First-principles data

PBEsol ΔSCF on r2SCAN+rVV10 geometries predicts that a surface Ir atom (bonded to 9 Ir, and to C of the adsorbate; 0.1 Å above the adsorbate-free surface's top heavy atom; one of 3 alike) beside intact adsorbed Ir(acac)3 on uncovered (111) face of iridium (adsorbed at a surface density of 0.63 × 10¹⁴ per cm²) (remark: its lab check passed, but had no case like this) has an Ir 4f7/2 binding energy (referenced to the Fermi level, calibrated to one measured line) of 60.43 eV and an Ir 4f7/2 CLS relative to the substrate component of -0.37 eV.